Computed values

We ran DFT-r2SCAN on Pd5InAs [P4/mmm, #123] and found that its density of states at the Fermi level is 0.15 per eV per atom.

We ran r²SCAN+rVV10 on InAlS2 [C2/m, #12] and found that its E_f is -0.95 eV per atom.

When Hf4GeSiC2 [P-6m2, #187] is calculated with DFT-r2SCAN, the n(Hf 5d) per atom summed over filled states is 3.0, the n(Ge 4s) per atom summed over filled states is 1.4, the mean energy of the filled germanium 4s states measured from the Fermi level is -8.84 eV, the n(Ge 4p) per atom summed over filled states is 2.8, the mean energy of the filled germanium 4p states measured from the Fermi level is -3.05 eV and the n(Si 3p) per atom summed over filled states is 2.8.

When SrCa2LaIn4 [R-3m] is calculated with DFT-r2SCAN, the worst-axis resistivity scaling figure of merit ρ0 × λ is 17.6 ×10⁻¹⁶ Ω m².